Computed values

We ran r2SCAN on an added helium atom in amorphous TaN (in one cell, at the most stable site, with nearby atoms N 2.36, N 2.40, N 2.48, N 2.53, N 2.57, N 2.63, Ta 2.81, Ta 2.81, Ta 2.89, Ta 3.00, Ta 3.08, Ta 3.13, Ta 3.22, Ta 3.36, Ta 3.36, Ta 3.37 Å away, without zero-point energy) (remark: not checked against measurements; a learned potential made the glass) and found that its lowest solution energy per atom vs. He gas is 0.56 eV. When an added chlorine atom in amorphous W$_{4}$N (in one cell, at the most stable site, with nearby atoms W 2.38, W 2.38, W 2.55, W 2.57, N 2.64, N 2.68, N 2.69, N 2.70 Å away, without zero-point energy) is calculated with RPBE on rescaled r²SCAN geometries (remark: not checked against measurements; a learned potential made the glass), the solution energy E$_{s}$ per dissolved atom at the energetically preferred site, from Cl$_{2}$ gas is 0.93 eV. When an added oxygen atom in amorphous Mo$_{36}$Si$_{18}$N$_{46}$ (in one cell, at the most stable site, with nearby atoms Si 1.65, Mo 2.03, Mo 2.08 Å away, without zero-point energy) is calculated with RPBE on rescaled r²SCAN geometries (remark: not checked against measurements; a learned potential made the glass), the solution energy per atom at the most stable site relative to triplet O$_{2}$ gas is -2.68 eV. We ran r2SCAN on an extra F atom in amorphous W4N (in one cell, at the most stable site, with nearby atoms W 2.11, W 2.12, W 2.27 Å away, without zero-point energy) (remark: not checked against measurements; a most stable site has a host atom moved to another place, and a lower one may have been missed; a learned potential made the glass) and found that its solution energy E$_{s}$ per dissolved atom at the energetically preferred site, from F$_{2}$ gas is -2.31 eV. We ran PBEsol on rescaled r²SCAN geometries on an added hydrogen atom in amorphous Ru$_{80}$P$_{20}$ (single model, ground-state site, Ru neighbours (1.87, 1.89, 1.97, 2.04, 2.05 Å), ZPE not included) (remark: the same calculation in r2SCAN missed its lab check on diffusion barriers; a learned potential made the glass) and found that its solution energy E$_{s}$ per dissolved atom at the energetically preferred site, from H$_{2}$ gas is -0.15 eV. When an added argon atom in amorphous Ta$_{4}$N$_{5}$ (in one cell, at the most stable site, with nearby atoms Ta 2.57, N 2.67, N 2.90, N 2.92, N 2.93, Ta 2.94, Ta 3.15, Ta 3.21, Ta 3.23 Å away, without zero-point energy) is calculated with r2SCAN (remark: not checked against measurements; a most stable site has a host atom moved to another place, and a lower one may have been missed; a learned potential made the glass), the lowest solution energy per atom vs. Ar gas is 2.45 eV. We ran r2SCAN on an extra He atom in amorphous Ti42Si8N50 (mean over cells, without zero-point energy) (remark: not checked against measurements; a cell of the glass isn't fully settled; a most stable site has a host atom moved to another place, and a lower one may have been missed; a learned potential made the glass) and found that its lowest solution energy per atom vs. He gas is 0.48 eV. We ran PBEsol on rescaled r²SCAN geometries on an added oxygen atom in amorphous Hf$_{41}$Si$_{11}$N$_{48}$ (ensemble average over cells, no zero-point contribution) (remark: not checked against measurements; a most stable site has a host atom moved to another place, and a lower one may have been missed; a learned potential made the glass) and found that its solution energy per atom at the most stable site relative to triplet O$_{2}$ gas is -5.00 eV. We ran RPBE on rescaled r²SCAN geometries on an added fluorine atom in amorphous Ru$_{37}$Ta$_{37}$N$_{26}$ (in one cell, at the most stable site, with nearby atoms Ta 2.21, Ta 2.22, N 2.53, Ta 2.55 Å away, without zero-point energy) (remark: not checked against measurements; a learned potential made the glass) and found that its solution energy E$_{s}$ per dissolved atom at the energetically preferred site, from F$_{2}$ gas is -3.52 eV.